Relaxed structures from a DFT study of these cases:
- a 2-atom Mn cluster on θ-TaN(0001), with a full layer of NH in the places of the next N
- a single Mn adatom on θ-TaN(0001), with a full layer of NH in the places of the next N
- a 3-atom Mn cluster on θ-TaN(0001), with a full layer of NH in the places of the next N
- a 4-atom Mn cluster on θ-TaN(0001), with a full layer of NH in the places of the next N
- a 5-atom Mn cluster on θ-TaN(0001), with a full layer of NH in the places of the next N
- a 6-atom Mn cluster on θ-TaN(0001), with a full layer of NH in the places of the next N

They can include metastable forms and reference structures, such as a clean host or a free molecule. Learned potentials proposed many of the starting structures, and made any amorphous part.

A slab (H12Mn5N48Ta48, net moment 3.9 μB), relaxed in PBEsol with the first 36 atoms held:
113
Lattice="10.1499 0 0 -5.0749 8.79 0 0 0 29.4" pbc="T T F"
Ta 0 0 2
Ta 5.075 0 2
Ta 2.537 1.465 2
Ta 7.612 1.465 2
Ta 0 2.93 2
Ta 5.075 2.93 2
Ta -2.538 4.395 2
Ta 2.537 4.395 2
Ta 0 5.86 2
Ta 5.075 5.86 2
Ta -2.538 7.325 2
Ta 2.537 7.325 2
N 3.383 0 3.44
N 8.458 0 3.44
N 0.846 1.465 3.44
N 5.921 1.465 3.44
N -1.692 2.93 3.44
N 3.383 2.93 3.44
N 0.846 4.395 3.44
N 5.921 4.395 3.44
N -1.692 5.86 3.44
N 3.383 5.86 3.44
N -4.229 7.325 3.44
N 0.846 7.325 3.44
Ta 0 0 4.88
Ta 5.075 0 4.88
Ta 2.537 1.465 4.88
Ta 7.612 1.465 4.88
Ta 0 2.93 4.88
Ta 5.075 2.93 4.88
Ta -2.538 4.395 4.88
Ta 2.537 4.395 4.88
Ta 0 5.86 4.88
Ta 5.075 5.86 4.88
Ta -2.538 7.325 4.88
Ta 2.537 7.325 4.88
N 3.38 0 6.31
N 8.459 0.002 6.311
N 0.845 1.465 6.313
N 5.923 1.467 6.31
N -1.69 2.93 6.314
N 3.383 2.931 6.313
N 0.847 4.394 6.314
N 5.92 4.395 6.312
N -1.694 5.86 6.311
N 3.383 5.858 6.313
N 0.846 7.325 6.308
N 5.919 7.324 6.314
Ta 5.073 0.003 7.747
Ta -0.001 0 7.758
Ta 2.536 1.462 7.754
Ta 7.617 1.468 7.758
Ta 0.005 2.93 7.763
Ta 5.077 2.93 7.752
Ta -2.538 4.395 7.758
Ta 2.538 4.393 7.758
Ta -0.001 5.86 7.752
Ta 5.072 5.856 7.761
Ta -2.543 7.323 7.757
Ta 2.537 7.326 7.753
N 3.375 0.001 9.167
N 8.459 0.004 9.17
N 0.85 1.465 9.178
N 5.924 1.471 9.167
N -1.674 2.936 9.181
N 3.39 2.917 9.179
N 0.856 4.399 9.175
N 5.918 4.393 9.174
N -1.696 5.861 9.167
N 3.374 5.854 9.175
N 0.841 7.335 9.157
N 5.905 7.313 9.18
Ta 5.077 0.002 10.578
Ta 2.536 1.438 10.616
Ta 7.63 1.464 10.636
Ta -0.006 2.943 10.643
Ta 5.095 2.925 10.604
Ta -2.525 4.388 10.617
Ta 2.529 4.413 10.633
Ta -0.013 5.875 10.598
Ta 5.062 5.874 10.639
Ta -2.548 7.309 10.632
Ta 2.533 7.34 10.602
Ta 5.074 8.775 10.618
N 5.946 1.448 11.923
N -1.691 2.942 11.891
N 3.402 2.869 11.92
N 0.833 4.435 11.942
N -1.696 5.855 11.876
N 0.839 7.336 11.855
N 5.912 7.327 11.885
N 3.388 8.788 11.878
N 3.375 5.866 11.96
N -1.705 8.751 11.952
N 0.853 1.489 12.059
N 5.889 4.408 12.057
H 0.097 1.013 12.603
H 6.663 4.882 12.581
H 3.936 2.354 12.738
H 3.002 6.43 12.743
H -1.008 8.485 12.678
H 5.753 0.866 12.769
H 0.559 5.006 12.761
H -1.557 2.979 12.906
H -1.627 5.902 12.896
H 5.833 7.246 12.904
H 0.864 7.327 12.88
H 3.309 8.762 12.898
Mn 1.701 3.091 13.106
Mn 4.087 4.427 13.145
Mn 2.323 0.815 13.449
Mn 5.915 2.832 13.414
Mn 3.719 2.521 14.801

A slab (H12Mn5N48Ta48, net moment 0.2 μB), relaxed in PBEsol with the first 36 atoms held:
113
Lattice="10.1499 0 0 -5.0749 8.79 0 0 0 29.4" pbc="T T F"
Ta 0 0 2
Ta 5.075 0 2
Ta 2.537 1.465 2
Ta 7.612 1.465 2
Ta 0 2.93 2
Ta 5.075 2.93 2
Ta -2.538 4.395 2
Ta 2.537 4.395 2
Ta 0 5.86 2
Ta 5.075 5.86 2
Ta -2.538 7.325 2
Ta 2.537 7.325 2
N 3.383 0 3.44
N 8.458 0 3.44
N 0.846 1.465 3.44
N 5.921 1.465 3.44
N -1.692 2.93 3.44
N 3.383 2.93 3.44
N 0.846 4.395 3.44
N 5.921 4.395 3.44
N -1.692 5.86 3.44
N 3.383 5.86 3.44
N -4.229 7.325 3.44
N 0.846 7.325 3.44
Ta 0 0 4.88
Ta 5.075 0 4.88
Ta 2.537 1.465 4.88
Ta 7.612 1.465 4.88
Ta 0 2.93 4.88
Ta 5.075 2.93 4.88
Ta -2.538 4.395 4.88
Ta 2.537 4.395 4.88
Ta 0 5.86 4.88
Ta 5.075 5.86 4.88
Ta -2.538 7.325 4.88
Ta 2.537 7.325 4.88
N 3.383 0.002 6.314
N 0.848 1.464 6.316
N 5.92 1.466 6.315
N 3.385 2.931 6.317
N 8.457 2.929 6.312
N 0.846 4.396 6.314
N 5.922 4.389 6.314
N -1.694 5.86 6.315
N 3.377 5.86 6.312
N -4.228 7.33 6.313
N 0.846 7.325 6.315
N 3.386 8.788 6.316
Ta 5.067 5.859 7.726
Ta 0.003 0.004 7.761
Ta 5.076 0.002 7.753
Ta 2.542 1.469 7.759
Ta 7.616 1.459 7.754
Ta 0 2.93 7.75
Ta 5.075 2.925 7.765
Ta 2.532 4.396 7.762
Ta 7.612 4.39 7.759
Ta -0.01 5.861 7.758
Ta -2.536 7.331 7.756
Ta 2.533 7.323 7.763
N 3.384 0.008 9.169
N 0.864 1.458 9.175
N 5.933 1.47 9.171
N 3.387 2.942 9.19
N 8.453 2.919 9.163
N 0.84 4.406 9.17
N 5.927 4.368 9.155
N -1.719 5.862 9.178
N 3.352 5.86 9.154
N 0.842 7.321 9.176
N -4.216 7.353 9.152
N 3.398 8.773 9.186
Ta 5.13 5.869 10.484
Ta 7.631 1.436 10.595
Ta 2.539 1.485 10.623
Ta -0.002 2.934 10.597
Ta 2.504 4.42 10.644
Ta -0.047 5.86 10.615
Ta -2.541 7.372 10.642
Ta 0.014 8.778 10.611
Ta 0.043 0.017 10.688
Ta 5.123 2.926 10.691
Ta 7.61 4.346 10.662
Ta 2.511 7.296 10.657
N -1.659 2.885 11.847
N 0.787 4.387 11.844
N 3.439 0.015 11.931
N 5.946 1.409 11.923
N 0.841 1.556 11.923
N 0.795 7.323 11.856
N 3.294 2.973 12.035
N -1.806 5.867 11.963
N 3.321 8.76 12.032
N 6.149 3.963 12.345
N 2.932 5.839 12.305
Mn 6.312 5.856 12.441
N -4.012 7.759 12.372
H 7.771 0.096 12.848
H 6.428 1.476 12.838
Mn 4.389 4.634 12.757
Mn 4.371 7.027 12.755
H -1.716 8.283 12.822
H 1.287 1.734 12.854
H -1.607 2.934 12.87
H 2.724 3.07 12.909
H 0.756 4.336 12.865
H -1.389 5.852 12.902
H 0.775 7.392 12.877
H 2.139 5.845 12.966
Mn 4.244 1.498 13.097
H 6.559 3.367 13.082
H -3.502 8.325 13.091
Mn -0.278 0.541 13.466

A slab (H12Mn5N48Ta48, net moment 9.4 μB), relaxed in r2SCAN+rVV10 with the first 36 atoms held:
113
Lattice="10.1499 0 0 -5.0749 8.79 0 0 0 29.4" pbc="T T F"
Ta 0 0 2
Ta 5.075 0 2
Ta 2.537 1.465 2
Ta 7.612 1.465 2
Ta 0 2.93 2
Ta 5.075 2.93 2
Ta -2.538 4.395 2
Ta 2.537 4.395 2
Ta 0 5.86 2
Ta 5.075 5.86 2
Ta -2.538 7.325 2
Ta 2.537 7.325 2
N 3.383 0 3.44
N 8.458 0 3.44
N 0.846 1.465 3.44
N 5.921 1.465 3.44
N -1.692 2.93 3.44
N 3.383 2.93 3.44
N 0.846 4.395 3.44
N 5.921 4.395 3.44
N -1.692 5.86 3.44
N 3.383 5.86 3.44
N -4.229 7.325 3.44
N 0.846 7.325 3.44
Ta 0 0 4.88
Ta 5.075 0 4.88
Ta 2.537 1.465 4.88
Ta 7.612 1.465 4.88
Ta 0 2.93 4.88
Ta 5.075 2.93 4.88
Ta -2.538 4.395 4.88
Ta 2.537 4.395 4.88
Ta 0 5.86 4.88
Ta 5.075 5.86 4.88
Ta -2.538 7.325 4.88
Ta 2.537 7.325 4.88
N 8.458 0.002 6.321
N 0.845 1.464 6.322
N 5.92 1.466 6.323
N -1.692 2.931 6.322
N 3.384 2.929 6.32
N 0.845 4.394 6.321
N 5.919 4.396 6.325
N -1.692 5.86 6.32
N 3.386 5.86 6.322
N 0.845 7.327 6.321
N 5.919 7.324 6.324
N -1.691 8.789 6.322
Ta 5.076 0.002 7.769
Ta 10.147 -0.001 7.765
Ta 2.538 1.461 7.765
Ta 7.612 1.47 7.768
Ta -0.001 2.929 7.769
Ta 5.072 2.931 7.768
Ta -2.538 4.397 7.769
Ta 2.539 4.392 7.762
Ta 0 5.86 7.765
Ta 5.073 5.86 7.771
Ta -2.537 7.323 7.766
Ta 2.539 7.328 7.762
N 8.454 0.007 9.193
N 0.847 1.452 9.195
N 5.924 1.479 9.2
N -1.693 2.939 9.199
N 3.38 2.922 9.19
N 0.848 4.39 9.188
N 5.912 4.403 9.214
N -1.694 5.859 9.191
N 3.395 5.861 9.199
N 0.85 7.33 9.189
N 5.912 7.319 9.209
N -1.69 8.781 9.194
Ta 10.147 0 10.637
Ta 2.528 1.451 10.627
Ta 7.603 1.477 10.636
Ta 5.073 2.934 10.645
Ta -2.522 4.389 10.638
Ta 2.527 4.396 10.613
Ta 0.006 5.86 10.632
Ta -2.515 7.331 10.629
Ta 2.53 7.324 10.613
Ta 0.01 2.942 10.665
Ta 5.067 5.864 10.677
Ta 0.014 8.78 10.665
N 0.855 4.407 11.9
N 0.856 7.31 11.905
N 3.398 0.01 11.984
N 0.85 1.449 11.965
N 5.923 1.482 11.972
N -1.679 2.919 11.992
N 3.301 2.948 12.021
N 5.952 4.344 12.028
N -1.728 5.861 12.005
N -4.183 7.396 12.01
N 3.321 5.843 12.057
N 3.313 8.751 12.051
H 2.478 5.966 12.627
H 2.55 2.992 12.719
H 2.545 8.7 12.726
H 6.203 3.738 12.822
H -1.031 5.853 12.754
H -3.912 8.042 12.77
H 1.345 1.367 12.86
H 6.417 1.574 12.867
H -1.847 3.424 12.865
H 0.83 4.386 12.916
H 0.804 7.346 12.919
H -1.836 8.301 12.864
Mn 9.324 1.427 13.26
Mn 4.244 1.512 13.262
Mn -3.383 5.916 13.284
Mn 4.185 4.419 13.379
Mn 4.296 7.284 13.366

A slab (H12Mn5N48Ta48, net moment 0.1 μB), relaxed in RPBE with the first 36 atoms held:
113
Lattice="10.1499 0 0 -5.0749 8.79 0 0 0 29.4" pbc="T T F"
Ta 0 0 2
Ta 5.075 0 2
Ta 2.537 1.465 2
Ta 7.612 1.465 2
Ta 0 2.93 2
Ta 5.075 2.93 2
Ta -2.538 4.395 2
Ta 2.537 4.395 2
Ta 0 5.86 2
Ta 5.075 5.86 2
Ta -2.538 7.325 2
Ta 2.537 7.325 2
N 3.383 0 3.44
N 8.458 0 3.44
N 0.846 1.465 3.44
N 5.921 1.465 3.44
N -1.692 2.93 3.44
N 3.383 2.93 3.44
N 0.846 4.395 3.44
N 5.921 4.395 3.44
N -1.692 5.86 3.44
N 3.383 5.86 3.44
N -4.229 7.325 3.44
N 0.846 7.325 3.44
Ta 0 0 4.88
Ta 5.075 0 4.88
Ta 2.537 1.465 4.88
Ta 7.612 1.465 4.88
Ta 0 2.93 4.88
Ta 5.075 2.93 4.88
Ta -2.538 4.395 4.88
Ta 2.537 4.395 4.88
Ta 0 5.86 4.88
Ta 5.075 5.86 4.88
Ta -2.538 7.325 4.88
Ta 2.537 7.325 4.88
N 3.383 0.002 6.341
N 0.847 1.463 6.344
N 5.921 1.467 6.343
N 3.385 2.931 6.345
N 8.458 2.929 6.34
N 0.846 4.396 6.341
N 5.921 4.39 6.342
N -1.694 5.86 6.343
N 3.378 5.86 6.34
N -4.229 7.33 6.341
N 0.846 7.325 6.342
N 3.386 8.788 6.344
Ta 0.003 0.002 7.82
Ta 5.076 0.003 7.809
Ta 2.542 1.468 7.814
Ta 7.617 1.461 7.81
Ta 0.001 2.929 7.806
Ta 5.076 2.927 7.822
Ta 2.533 4.396 7.817
Ta 7.611 4.391 7.813
Ta -0.009 5.861 7.811
Ta 5.068 5.86 7.784
Ta -2.537 7.33 7.812
Ta 2.534 7.324 7.817
N 8.454 2.921 9.247
N 5.923 4.377 9.239
N 3.355 5.86 9.234
N -4.221 7.343 9.24
N 3.383 0.007 9.253
N 0.864 1.454 9.262
N 5.934 1.473 9.257
N 3.389 2.941 9.276
N 0.843 4.404 9.252
N -1.72 5.863 9.258
N 0.844 7.322 9.257
N 3.398 8.774 9.272
Ta 5.122 5.864 10.611
Ta 7.631 1.44 10.704
Ta 2.542 1.483 10.728
Ta 0.001 2.936 10.707
Ta -0.044 5.86 10.714
Ta 0.015 8.779 10.72
Ta 0.047 0.007 10.819
Ta 5.124 2.929 10.813
Ta 2.513 4.421 10.756
Ta 7.608 4.351 10.769
Ta 2.518 7.295 10.765
Ta -2.542 7.368 10.752
N -1.651 2.891 11.984
N 0.785 4.391 11.973
N 0.793 7.32 11.983
N 3.448 0.027 12.067
N 5.938 1.406 12.061
N 0.834 1.556 12.06
N -1.797 5.865 12.102
N 3.287 2.955 12.187
N 3.292 8.773 12.191
N 6.156 3.953 12.534
N 2.95 5.845 12.469
Mn 6.309 5.869 12.607
N -4.016 7.784 12.565
H 7.672 0.001 12.948
H -1.731 8.274 12.932
H 6.445 1.469 12.953
H 1.325 1.672 12.964
H -1.618 3.015 12.998
H 2.67 3.045 13.013
H 0.738 4.347 12.99
Mn 4.384 4.596 13.001
H -1.382 5.845 13.036
Mn 4.366 7.088 13.02
H 0.752 7.366 13
H 2.153 5.845 13.114
H 6.583 3.371 13.264
H -3.54 8.361 13.277
Mn 4.261 1.496 13.385
Mn 9.673 0.797 13.705

A slab (H12Mn5N48Ta48, net moment 3.9 μB), relaxed in r2SCAN+rVV10 with the first 36 atoms held:
113
Lattice="10.1499 0 0 -5.0749 8.79 0 0 0 29.4" pbc="T T F"
Ta 0 0 2
Ta 5.075 0 2
Ta 2.537 1.465 2
Ta 7.612 1.465 2
Ta 0 2.93 2
Ta 5.075 2.93 2
Ta -2.538 4.395 2
Ta 2.537 4.395 2
Ta 0 5.86 2
Ta 5.075 5.86 2
Ta -2.538 7.325 2
Ta 2.537 7.325 2
N 3.383 0 3.44
N 8.458 0 3.44
N 0.846 1.465 3.44
N 5.921 1.465 3.44
N -1.692 2.93 3.44
N 3.383 2.93 3.44
N 0.846 4.395 3.44
N 5.921 4.395 3.44
N -1.692 5.86 3.44
N 3.383 5.86 3.44
N -4.229 7.325 3.44
N 0.846 7.325 3.44
Ta 0 0 4.88
Ta 5.075 0 4.88
Ta 2.537 1.465 4.88
Ta 7.612 1.465 4.88
Ta 0 2.93 4.88
Ta 5.075 2.93 4.88
Ta -2.538 4.395 4.88
Ta 2.537 4.395 4.88
Ta 0 5.86 4.88
Ta 5.075 5.86 4.88
Ta -2.538 7.325 4.88
Ta 2.537 7.325 4.88
N 8.458 0.002 6.317
N 0.844 1.466 6.317
N 5.923 1.467 6.32
N -1.69 2.927 6.318
N 3.383 2.931 6.316
N 0.842 4.395 6.323
N 5.916 4.395 6.316
N -1.69 5.863 6.318
N 3.383 5.859 6.316
N -4.227 7.324 6.32
N 0.844 7.324 6.317
N -1.692 8.788 6.317
Ta 7.608 4.395 7.746
Ta 5.077 0.001 7.768
Ta 2.537 1.464 7.762
Ta 7.615 1.466 7.774
Ta -0.002 2.928 7.777
Ta 5.07 2.93 7.769
Ta 2.531 4.395 7.77
Ta -0.002 5.862 7.777
Ta 5.07 5.86 7.769
Ta -2.535 7.325 7.774
Ta 2.537 7.326 7.761
Ta -5.073 8.789 7.768
N 8.468 0.008 9.18
N 0.835 1.463 9.179
N 5.929 1.472 9.198
N -1.69 2.931 9.185
N 3.388 2.94 9.179
N 0.83 4.395 9.206
N 5.903 4.395 9.174
N -1.691 5.859 9.184
N 3.388 5.85 9.178
N -4.221 7.319 9.198
N 0.836 7.327 9.179
N -1.682 8.782 9.18
Ta 7.589 4.397 10.534
Ta 5.094 0.024 10.637
Ta 2.543 1.47 10.61
Ta 2.512 4.395 10.641
Ta 2.543 7.32 10.61
Ta -5.056 8.766 10.638
Ta 7.643 1.434 10.686
Ta 0.012 2.894 10.698
Ta 5.047 2.927 10.667
Ta 0.011 5.897 10.7
Ta 5.047 5.863 10.666
Ta -2.507 7.356 10.687
N 3.397 0.073 11.873
N 0.903 1.425 11.877
N 3.341 2.921 11.874
N 3.341 5.869 11.874
N 0.903 7.366 11.876
N 3.396 8.717 11.872
N 5.934 1.486 12.01
N 0.8 4.396 11.999
N -4.214 7.301 12.01
N 5.577 4.394 12.267
N 8.713 2.477 12.438
N -1.437 6.312 12.445
Mn -1.179 4.395 12.612
Mn 6.926 3.082 12.819
Mn -3.223 5.705 12.812
H 3.299 0.129 12.88
H 5.664 1.038 12.885
H 0.994 1.479 12.886
H 9.149 1.682 12.919
H 3.33 2.834 12.883
H 1.223 4.398 12.922
H 4.755 4.398 12.875
H 3.33 5.958 12.883
H -1.002 7.102 12.932
H 1 7.328 12.885
H 5.665 7.747 12.887
H 3.297 8.662 12.88
Mn -1.605 3.062 14.682
Mn -1.639 5.67 14.694

A slab (H12Mn5N48Ta48, net moment 0.1 μB), relaxed in RPBE with the first 36 atoms held:
113
Lattice="10.1499 0 0 -5.0749 8.79 0 0 0 29.4" pbc="T T F"
Ta 0 0 2
Ta 5.075 0 2
Ta 2.537 1.465 2
Ta 7.612 1.465 2
Ta 0 2.93 2
Ta 5.075 2.93 2
Ta -2.538 4.395 2
Ta 2.537 4.395 2
Ta 0 5.86 2
Ta 5.075 5.86 2
Ta -2.538 7.325 2
Ta 2.537 7.325 2
N 3.383 0 3.44
N 8.458 0 3.44
N 0.846 1.465 3.44
N 5.921 1.465 3.44
N -1.692 2.93 3.44
N 3.383 2.93 3.44
N 0.846 4.395 3.44
N 5.921 4.395 3.44
N -1.692 5.86 3.44
N 3.383 5.86 3.44
N -4.229 7.325 3.44
N 0.846 7.325 3.44
Ta 0 0 4.88
Ta 5.075 0 4.88
Ta 2.537 1.465 4.88
Ta 7.612 1.465 4.88
Ta 0 2.93 4.88
Ta 5.075 2.93 4.88
Ta -2.538 4.395 4.88
Ta 2.537 4.395 4.88
Ta 0 5.86 4.88
Ta 5.075 5.86 4.88
Ta -2.538 7.325 4.88
Ta 2.537 7.325 4.88
N 8.459 0.002 6.338
N 0.844 1.466 6.338
N 5.922 1.467 6.342
N -1.69 2.927 6.339
N 3.384 2.931 6.337
N 0.842 4.395 6.343
N 5.917 4.395 6.338
N -1.69 5.863 6.339
N 3.383 5.859 6.337
N -4.228 7.323 6.342
N 0.844 7.325 6.338
N -1.691 8.788 6.338
Ta 5.077 0.003 7.813
Ta 2.537 1.465 7.806
Ta 7.615 1.464 7.818
Ta -0.001 2.927 7.82
Ta 5.071 2.931 7.816
Ta 2.532 4.395 7.814
Ta 7.61 4.395 7.789
Ta -0.001 5.863 7.819
Ta 5.071 5.859 7.816
Ta -2.534 7.326 7.818
Ta 2.538 7.325 7.806
Ta -5.073 8.787 7.813
N 8.468 0.009 9.245
N 0.834 1.463 9.244
N -1.689 2.927 9.236
N 3.388 2.942 9.244
N 5.911 4.395 9.233
N 3.388 5.849 9.244
N -1.69 5.863 9.235
N 0.834 7.328 9.244
N -1.682 8.78 9.245
N 5.929 1.476 9.265
N 0.829 4.396 9.269
N -4.22 7.314 9.265
Ta -2.537 4.396 10.615
Ta 5.093 0.028 10.723
Ta 2.54 1.468 10.69
Ta 2.507 4.395 10.724
Ta 2.54 7.322 10.69
Ta -5.056 8.762 10.722
Ta 7.639 1.451 10.782
Ta -0.001 2.901 10.79
Ta 5.053 2.942 10.772
Ta 5.053 5.848 10.772
Ta -0.001 5.888 10.789
Ta -2.512 7.339 10.781
N 3.393 0.071 11.975
N 0.901 1.422 11.977
N 3.328 2.914 11.974
N 3.328 5.876 11.975
N 0.902 7.367 11.978
N 3.395 8.719 11.974
N 5.934 1.49 12.12
N 0.81 4.395 12.114
N -4.216 7.302 12.119
N -1.431 2.483 12.55
N 5.487 4.395 12.454
N -1.428 6.309 12.569
Mn -1.18 4.392 12.804
Mn 6.926 3.148 12.907
Mn -3.225 5.641 12.907
H 3.308 0.141 12.987
H 5.711 1.088 13.035
H 0.993 1.455 12.99
H 3.31 2.84 12.989
H 3.31 5.951 12.99
H 1 7.327 12.991
H -4.429 7.701 13.037
H 3.326 8.65 12.987
H 9.144 1.719 13.086
H 1.211 4.401 13.054
H 4.7 4.394 13.114
H -0.992 7.098 13.064
Mn -1.817 5.683 14.833
Mn 8.242 3.229 14.903

A slab (H12Mn6N48Ta48, net moment 0.4 μB), relaxed in PBEsol with the first 36 atoms held:
114
Lattice="10.1499 0 0 -5.0749 8.79 0 0 0 29.4" pbc="T T F"
Ta 0 0 2
Ta 5.075 0 2
Ta 2.537 1.465 2
Ta 7.612 1.465 2
Ta 0 2.93 2
Ta 5.075 2.93 2
Ta -2.538 4.395 2
Ta 2.537 4.395 2
Ta 0 5.86 2
Ta 5.075 5.86 2
Ta -2.538 7.325 2
Ta 2.537 7.325 2
N 3.383 0 3.44
N 8.458 0 3.44
N 0.846 1.465 3.44
N 5.921 1.465 3.44
N -1.692 2.93 3.44
N 3.383 2.93 3.44
N 0.846 4.395 3.44
N 5.921 4.395 3.44
N -1.692 5.86 3.44
N 3.383 5.86 3.44
N -4.229 7.325 3.44
N 0.846 7.325 3.44
Ta 0 0 4.88
Ta 5.075 0 4.88
Ta 2.537 1.465 4.88
Ta 7.612 1.465 4.88
Ta 0 2.93 4.88
Ta 5.075 2.93 4.88
Ta -2.538 4.395 4.88
Ta 2.537 4.395 4.88
Ta 0 5.86 4.88
Ta 5.075 5.86 4.88
Ta -2.538 7.325 4.88
Ta 2.537 7.325 4.88
N 3.385 0 6.311
N 8.458 -0.001 6.31
N 0.846 1.465 6.31
N 5.919 1.463 6.312
N 3.382 2.931 6.31
N 8.457 2.929 6.311
N 0.844 4.396 6.311
N 5.92 4.394 6.311
N -1.692 5.859 6.311
N 3.382 5.861 6.311
N -4.229 7.324 6.31
N 0.845 7.327 6.312
Ta 0.003 0 7.757
Ta 5.075 0 7.758
Ta 2.541 1.467 7.755
Ta 7.612 1.462 7.757
Ta 0 2.931 7.756
Ta 5.072 2.929 7.757
Ta 2.536 4.398 7.758
Ta 7.611 4.393 7.759
Ta -0.002 5.863 7.758
Ta 5.075 5.86 7.756
Ta -2.534 7.324 7.755
Ta 2.538 7.329 7.758
N 3.393 0 9.171
N 8.467 0 9.165
N 0.854 1.465 9.164
N 5.916 1.456 9.174
N 3.379 2.938 9.164
N 8.451 2.923 9.167
N 0.841 4.404 9.166
N 5.917 4.385 9.168
N -1.696 5.853 9.165
N 3.378 5.868 9.167
N -4.219 7.324 9.163
N 0.842 7.334 9.177
Ta 0.006 -0.001 10.616
Ta 5.076 0 10.627
Ta 2.518 1.487 10.613
Ta 7.63 1.47 10.616
Ta -0.003 2.931 10.62
Ta 5.069 2.949 10.618
Ta 2.532 4.401 10.621
Ta 7.61 4.391 10.624
Ta -0.005 5.836 10.617
Ta 5.077 5.858 10.62
Ta -2.554 7.304 10.607
Ta 2.564 7.319 10.618
N 3.276 0.012 11.933
N 0.834 1.463 11.858
N 5.949 1.527 11.927
N -1.693 2.933 11.863
N 0.849 4.386 11.862
N 5.924 4.398 11.863
N 3.388 5.849 11.864
N 5.916 7.327 11.86
N 8.424 0 11.965
N 3.408 2.888 11.972
N -1.671 5.908 11.978
N 0.893 7.237 11.957
H -2.505 8.674 12.716
H 9.058 0.01 12.78
H 6.252 2.028 12.808
H 3.099 3.446 12.785
H -1.989 5.383 12.809
H 1.229 6.686 12.805
H 0.883 1.518 12.88
H 8.484 2.877 12.884
H 0.78 4.394 12.883
H 5.859 4.39 12.884
H 3.424 5.902 12.885
H 5.949 7.262 12.882
Mn 4.172 1.358 13.144
Mn -0.771 7.415 13.053
Mn 1.649 8.75 13.148
Mn 5.701 1.17 15.038
Mn 0.194 7.623 15.086
Mn 3.365 0.252 15.15

A slab (H12Mn6N48Ta48, net moment 0.2 μB), relaxed in PBEsol with the first 36 atoms held:
114
Lattice="10.1499 0 0 -5.0749 8.79 0 0 0 29.4" pbc="T T F"
Ta 0 0 2
Ta 5.075 0 2
Ta 2.537 1.465 2
Ta 7.612 1.465 2
Ta 0 2.93 2
Ta 5.075 2.93 2
Ta -2.538 4.395 2
Ta 2.537 4.395 2
Ta 0 5.86 2
Ta 5.075 5.86 2
Ta -2.538 7.325 2
Ta 2.537 7.325 2
N 3.383 0 3.44
N 8.458 0 3.44
N 0.846 1.465 3.44
N 5.921 1.465 3.44
N -1.692 2.93 3.44
N 3.383 2.93 3.44
N 0.846 4.395 3.44
N 5.921 4.395 3.44
N -1.692 5.86 3.44
N 3.383 5.86 3.44
N -4.229 7.325 3.44
N 0.846 7.325 3.44
Ta 0 0 4.88
Ta 5.075 0 4.88
Ta 2.537 1.465 4.88
Ta 7.612 1.465 4.88
Ta 0 2.93 4.88
Ta 5.075 2.93 4.88
Ta -2.538 4.395 4.88
Ta 2.537 4.395 4.88
Ta 0 5.86 4.88
Ta 5.075 5.86 4.88
Ta -2.538 7.325 4.88
Ta 2.537 7.325 4.88
N 0.846 1.464 6.309
N 5.918 1.465 6.312
N 3.383 2.931 6.311
N 8.457 2.929 6.308
N 0.846 4.397 6.311
N 5.92 4.394 6.311
N -1.69 5.86 6.312
N 3.382 5.861 6.311
N 0.845 7.326 6.315
N 5.921 7.323 6.311
N -1.691 8.789 6.311
N 3.382 8.788 6.311
Ta 5.073 0.002 7.764
Ta 2.538 1.466 7.753
Ta 7.61 1.465 7.755
Ta 0.003 2.932 7.751
Ta 5.072 2.932 7.757
Ta -2.535 4.393 7.754
Ta 2.539 4.4 7.754
Ta 0.002 5.863 7.763
Ta 5.075 5.858 7.756
Ta -2.535 7.325 7.758
Ta 2.536 7.327 7.762
Ta 5.075 8.787 7.756
N 0.849 1.46 9.157
N 5.91 1.472 9.174
N -1.688 2.925 9.159
N 3.373 2.94 9.164
N 0.854 4.4 9.168
N 5.922 4.383 9.166
N -1.685 5.857 9.173
N 3.383 5.869 9.169
N 0.837 7.338 9.183
N 5.926 7.312 9.165
N -1.689 8.789 9.169
N 3.377 8.786 9.169
Ta 2.516 1.448 10.602
Ta 7.615 1.462 10.607
Ta -0.006 2.92 10.597
Ta 5.081 2.93 10.628
Ta -2.53 4.393 10.607
Ta 2.534 4.407 10.608
Ta -0.02 5.864 10.648
Ta 5.098 5.864 10.613
Ta -2.536 7.32 10.617
Ta 2.534 7.347 10.634
Ta 0.004 8.779 10.643
Ta 5.076 8.786 10.618
N 0.837 1.471 11.845
N 8.454 2.924 11.846
N 8.463 0.01 11.861
N 5.92 1.466 11.939
N 3.29 2.938 11.913
N 0.829 4.367 11.925
N 5.913 4.399 11.924
N -1.711 5.854 11.869
N -4.222 7.329 11.858
N 3.391 0.033 11.972
N 3.461 5.917 11.982
N 0.858 7.31 11.982
H 6.446 1.547 12.829
H 2.62 2.934 12.755
H 0.595 3.844 12.793
H 6.478 4.386 12.793
H 3.8 6.442 12.82
H -2.034 8.31 12.798
H 8.467 0.036 12.883
H 0.873 1.429 12.871
H -1.657 2.907 12.868
H -1.69 5.829 12.891
H 5.929 7.287 12.88
H 0.605 7.795 12.86
Mn 1.703 5.749 13.047
Mn 4.203 1.539 13.075
Mn 4.262 4.235 13.14
Mn 2.838 4.778 14.941
Mn 2.931 2.303 15
Mn 5.035 3.302 15.111
